Calculated properties

* H2 adsorbate on Ru(0001) with a preadsorbed Me-amd density of 3.1 nm⁻², 1.59 nm² cell, Me-amd: N,N'-dimethylacetamidinate: rev-vdW-DF2 (remark: an adsorbed state may be short-lived) closest H(ads)–Ru(surf) contact 1.72 Å, adsorbate H–H bond length 0.93 Å
* Al(CH3CH(CH2)CH3)3F adsorbed on Al/Ru-terminated RuAl(110): rev-vdW-DF2 closest H(ads)–Ru(surf) contact 1.93 Å, closest F(ads)–Al(surf) contact 1.87 Å, max. Al-C bond length (adsorbate) 2.04 Å, longest C-C bond length in the adsorbate 1.54 Å, max. C-H bond length (adsorbate) 1.16 Å, d_Al–F of the adsorbed species 1.85 Å